First-principles data

According to r²SCAN, a Zn atom (bonded to 4 O; 2.60 Å from the defect) at interstitial H (charge -1; as a hydroxyl; nearest metals Zn at 2.6 Å, In at 2.7 Å, In at 2.7 Å, In at 2.7 Å and In at 2.9 Å) in amorphous InGaZnO4 cooled from the melt at 270 K/ps (remark: not checked against measurements; a learned potential made the glass; it may ionize in a larger cell; metals trap two of the electrons, and in HSE06 such forms are almost never as stable as charge +1; without the cell's charged background, about 0.2 eV higher per unit of positive charge; with the core hole its sign may differ) has an initial-state contribution to the Zn 1s binding energy shift from the average over Zn atoms in the defect-free film of -0.10 eV and an initial-state contribution to the Zn 1s binding energy shift, referenced to the same atom with no defect present of -0.16 eV.